First-principles data

1. calcium nitride chloride (Ca₂NCl) (R3̄m, rhombohedral): HSE06 calculated lowest direct band-gap energy E_dir 3.523 eV
2. ordered In₀.₂₅Al₀.₇₅Sb₀.₅P₀.₅ (P3m1, trigonal), +1% uniaxial strain parallel to [11̄00]: r²SCAN calculated lowest direct band-gap energy E_dir 0.508 eV
3. RbPbTlBr6 (P312), +1.5% biaxial strain in the (11-20) plane, other dimensions held: evGW0@r2SCAN calculated lowest direct band-gap energy E_dir 3.984 eV
4. BaSn₂S₃ (P3̄m1, trigonal): B3PW91 calculated lowest direct band-gap energy E_dir 1.492 eV
5. K₃Au₂I (P4/mmm, tetragonal): vdW-DF3-opt1 calculated lowest direct band-gap energy E_dir 1.554 eV
6. BeHg₄S₄Se (R3m, rhombohedral): r2SCAN0 calculated lowest direct band-gap energy E_dir 1.252 eV
7. InGa5As6 (P31m), +3% uniaxial strain along [11-20], other dimensions held: DD-RSH-CAM calculated lowest direct band-gap energy E_dir 0.760 eV
8. ordered K₀.₅Rb₀.₅TlO (Cm, monoclinic), biaxial ε∥ = -0.8%, (010) plane: BLYP calculated lowest direct band-gap energy E_dir 1.777 eV